Calculated properties

At the RPBE//rev-vdW-DF2 level, dissociation of adsorbed MoOCl into MoCl* and O* on Si-terminated Mo3Si(110) (remark: no saddle was found on the path) shows a peak energy of the proposed reaction pathway with respect to the adsorbed reactant of 0.85 eV.
According to optB88-vdW//rev-vdW-DF2, the reaction Al(iPr-amd)(CH3)* → Al(iPr-amd)* + CH3* on Al/Co-terminated CoAl(110) (iPr-amd: N,N'-diisopropylacetamidinate) (remark: the same calculation in rev-vdW-DF2 missed its lab check; no saddle, as the path falls straight to the products) has a peak energy of the proposed reaction pathway with respect to the adsorbed reactant of 0.19 eV.
According to r2SCAN+rVV10//rev-vdW-DF2, the reaction SiClN(C(CH3)(NCH3))(CH3)* → Me-amd* + SiCl* on Sc/Si-terminated ScSi(010) (axes c < a < b) (Me-amd: N,N'-dimethylacetamidinate) (remark: the same calculation in rev-vdW-DF2 missed its lab check; the program warned about an electronic state; the barrier may be far too high, as the path may not begin at the reactant's lowest pose; no saddle was found on the path; further bonds break past the saddle) has a peak energy of the proposed reaction pathway with respect to the adsorbed reactant of 0.69 eV.
According to rev-vdW-DF2, cyclo[CH(SiCl2)CHCHCHCH]* ⟶ (Cp)* + SiCl2* on TaSi2(10-12) with Si termination (remark: this method missed its lab check; no saddle was found on the path) has a peak energy of the proposed reaction pathway with respect to the adsorbed reactant of 0.94 eV.
According to optB88-vdW//rev-vdW-DF2, Mo–Br bond cleavage in adsorbed MoBr on Mo(321), leaving Mo* and Br* (remark: the same calculation in rev-vdW-DF2 missed its lab check; no saddle, as the path falls straight to the products) has a peak energy of the proposed reaction pathway with respect to the adsorbed reactant of 0.06 eV.
According to r2SCAN+rVV10//rev-vdW-DF2, the reaction Ni(CH3CH(CH3)NCHCHNC(CH3)CH3)(iPr-dad)* → Ni(iPr-dad)* + CH3CH(CH3)NCHCHNC(CH3)CH3* on Ni/Si-terminated NiSi(111) (iPr-dad: 1,4-diisopropyl-1,4-diazabutadiene) (remark: the same calculation in rev-vdW-DF2 missed its lab check; close to its periodic image, so may depend on the cell's size; the barrier may be far too high, as the path may not begin at the reactant's lowest pose; no saddle was found on the path) has a peak energy of the proposed reaction pathway with respect to the adsorbed reactant of 0.66 eV.
At the r2SCAN+rVV10//rev-vdW-DF2 level, the reaction Rh(CH2CHCH2)* → Rh* + CH2CHCH2* on Rh(211) (remark: the same calculation in rev-vdW-DF2 missed its lab check; no saddle was found on the path; the slab's lower magnetic state isn't used) shows a peak energy of the proposed reaction pathway with respect to the adsorbed reactant of 0.08 eV.
At the RPBE//rev-vdW-DF2 level, the surface step Ir(C2H4)(acac)* → Ir(C2H4)* + acac* on the Ir(111) surface (acac: acetylacetonate) (remark: no saddle, and the path may rise further) shows a peak energy of the proposed reaction pathway with respect to the adsorbed reactant of 0.09 eV.
At the rev-vdW-DF2 level, bromine transfer from adsorbed Ta(NH2)Br3 to the N-terminated ε-TaN(10-11) surface to form adsorbed Ta(NH2)Br2 (remark: this method missed its lab check; no saddle, as the path falls straight to the products; the top lies below the separated reactants or products) shows a peak energy of the proposed reaction pathway with respect to the adsorbed reactant of -0.06 eV.
According to r2SCAN+rVV10//rev-vdW-DF2, the reaction Sc(CH3NC(CH3)NCH2)* → Sc* + CH3NC(CH3)NCH2* on Al/Sc-terminated Al3Sc(111) (remark: the same calculation in rev-vdW-DF2 missed its lab check; no saddle was found on the path) has a peak energy of the proposed reaction pathway with respect to the adsorbed reactant of 1.22 eV.
At the optB88-vdW//rev-vdW-DF2 level, the elementary step Al(N(CH3)2)(Cp)* → Al(N(CH3)2)* + (Cp)* on the mixed Al/Rh termination of RhAl(110) (remark: the same calculation in rev-vdW-DF2 missed its lab check; no saddle, and the path may rise further) shows a peak energy of the proposed reaction pathway with respect to the adsorbed reactant of 0.23 eV.
According to r2SCAN+rVV10//rev-vdW-DF2, the elementary step O2* → 2O* on Ru(0001) with an O precoverage of 5.9 × 10¹⁴ atoms/cm² (1.02 nm² cell) (remark: the same calculation in rev-vdW-DF2 missed its lab check on clean surfaces' barriers; no saddle, as the path falls straight to the products) has a peak energy of the proposed reaction pathway with respect to the adsorbed reactant of 0.06 eV and a proposed-path E_max relative to infinitely separated product adsorbates of 3.06 eV.
According to r2SCAN+rVV10//rev-vdW-DF2, the surface dissociation step AlHCl2* + * → AlHCl* + Cl* on Al/Ni-terminated NiAl(110) (remark: the same calculation in rev-vdW-DF2 missed its lab check; no saddle was found on the path) has a peak energy of the proposed reaction pathway with respect to the adsorbed reactant of 0.41 eV and a barrier along the proposed path, relative to the gas-phase reactant of -1.83 eV.
According to optB88-vdW//rev-vdW-DF2, Al(CH3)3* → Al(CH3)2* + CH3* on Al/Ir-terminated IrAl(110) (remark: the same calculation in rev-vdW-DF2 missed its lab check; a bond is so stretched that an adsorbate may be little more than its pieces; the path may not begin at the reactant's pose; no saddle was found on the path) has a peak energy of the proposed reaction pathway with respect to the adsorbed reactant of 0.00 eV.
According to optB88-vdW//rev-vdW-DF2, the dissociation of adsorbed Al(C2H5)2I into adsorbed Al(C2H5)I and C2H5 on the Al-terminated Al3Ta(110) surface (remark: the same calculation in rev-vdW-DF2 missed its lab check; no saddle was found on the path; the top lies below the separated reactants or products) has a peak energy of the proposed reaction pathway with respect to the adsorbed reactant of 0.03 eV and a barrier along the proposed path, relative to the gas-phase reactant of -1.74 eV.
According to rev-vdW-DF2, the reaction Co(CH3N(CH2)CH2CH2N(CH3)CH3)Cl2* → CoCl2* + CH3N(CH2)CH2CH2N(CH3)CH3* on Co/Si-terminated CoSi(100) (remark: this method missed its lab check; no saddle, as the path falls straight to the products) has a peak energy of the proposed reaction pathway with respect to the adsorbed reactant of 0.06 eV.
According to r2SCAN+rVV10//rev-vdW-DF2, the reaction SiOH* → OH* + Si* on Ru/Si-terminated CsCl-type RuSi(110) (remark: the same calculation in rev-vdW-DF2 missed its lab check; no saddle was found on the path) has a peak energy of the proposed reaction pathway with respect to the adsorbed reactant of 1.42 eV.
According to r2SCAN+rVV10//rev-vdW-DF2, the reaction Mo(CO)6* → Mo(CO)5* + CO* on Si-terminated tetragonal MoSi2(112) precovered with 15.7 Si per nm² (1.65 nm² cell) (remark: the same calculation in rev-vdW-DF2 missed its lab check on clean surfaces' barriers; the surface itself rearranges; the layer rearranges into a lower form than its reference; the barrier may be far too high, as the path may not begin at the reactant's lowest pose; the search may have missed a lower arrangement of the layer; the layer is metastable; the barrier may be far too high, as the top wasn't joined to the reactant; no saddle, as the path falls straight to the products) has a peak energy of the proposed reaction pathway with respect to the adsorbed reactant of 0.43 eV and a proposed-path E_max relative to infinitely separated product adsorbates of 0.82 eV.
At the r2SCAN+rVV10//rev-vdW-DF2 level, the reaction SiHCl* → SiH* + Cl* on Si-terminated C54-TiSi2(111) (remark: the same calculation in rev-vdW-DF2 missed its lab check; no saddle, as the path falls straight to the products) shows a peak energy of the proposed reaction pathway with respect to the adsorbed reactant of 0.65 eV.
According to RPBE//rev-vdW-DF2, the reaction Al(C2H5)(CH3)* → Al(C2H5)* + CH3* on Al-terminated Al3Ti(110) (remark: no saddle, as the path falls straight to the products) has a peak energy of the proposed reaction pathway with respect to the adsorbed reactant of 0.04 eV.
At the rev-vdW-DF2 level, bond scission in adsorbed AlH3(N(CH3)3) yielding the adsorbates AlH3 and N(CH3)3 on the Ni(111) facet (remark: this method missed its lab check; it probably has a faster way to split; no saddle, and the path may rise further) shows a peak energy of the proposed reaction pathway with respect to the adsorbed reactant of 1.55 eV and a barrier along the proposed path, relative to the gas-phase reactant of -1.38 eV.
According to RPBE//rev-vdW-DF2, dissociation of adsorbed SiHBr3 into SiBr3* and H* on Si-terminated NbSi2(10-12) (remark: no saddle was found on the path; the reactant is unbound in this method, so this means little) has a peak energy of the proposed reaction pathway with respect to the adsorbed reactant of 0.01 eV.
According to optB88-vdW//rev-vdW-DF2, the decomposition of adsorbed Al(CH3CH(CH2)CH3)3Cl to adsorbed Al(CH3CH(CH2)CH3)3 and an adsorbed Cl atom on the Al-terminated (001) surface of θ-CuAl2 (remark: the same calculation in rev-vdW-DF2 missed its lab check; no saddle was found on the path) has a peak energy of the proposed reaction pathway with respect to the adsorbed reactant of 0.52 eV.
According to RPBE//rev-vdW-DF2, the reaction MoH2(Cp)* → MoH2* + (Cp)* on Mo/N-terminated β-Mo2N(001) (remark: no saddle, and the path may rise further) has a peak energy of the proposed reaction pathway with respect to the adsorbed reactant of 1.45 eV.
At the optB88-vdW//rev-vdW-DF2 level, SiHBr2(ads) → SiHBr(ads) + Br(ads) on Si-terminated tetragonal WSi2(112) (remark: the same calculation in rev-vdW-DF2 missed its lab check; no saddle, as the path falls straight to the products) shows a peak energy of the proposed reaction pathway with respect to the adsorbed reactant of 0.07 eV.